Calculations on PaLiAsO (P4/nmm, No. 129) with r2SCAN yield an unscreened free-electron (Drude) plasma energy of 1.08 eV, a smallest eigenvalue of the unscreened plasma frequency tensor of 1.02 eV, a lowest bulk plasmon energy of 16.09 eV, an αs (opaque sample) of 66 %, a VLT (10 nm film) of 47 % and a hyperbolic bandwidth of 0.00 eV.
With r2SCAN, we obtain for CaMg3Ag4 (P4/mmm) an absorptive part of the interband relative permittivity at 0.5 eV of 63, an absorptive part of the interband relative permittivity at 0.75 eV of 43, an absorptive part of the interband relative permittivity at 1 eV of 39, an absorptive part of the interband relative permittivity at 1.25 eV of 24, an absorptive part of the interband relative permittivity at 1.5 eV of 14 and an absorptive part of the interband relative permittivity at 2 eV of 7.7.